DFT results

[PBE] zinc-blende gallium(III) antimonide (remark: doubtful: so small a gap may close between the k-points): calculated band gap Eg = 0.06 eV; vs experimental value: band gap = 0.73 eV (zincblende, 300 K)
[PBEsol] Cu2O (Pn-3m): calculated band gap Eg = 0.46 eV; vs experimental value: band gap = 2.2 eV (direct)
[PBE] Ga4AlAs5 (Cm), (010) slab, slab thickness = 8.2 Å: calculated band gap Eg = 1.11 eV; vs experimental value: Al0.2Ga0.8As (alloy, F-43m): band gap = 1.7 eV (film, host layers of quantum well solar cell)
[PBE] monoclinic aluminum orthoniobate (C2/m): calculated band gap Eg = 3.57 eV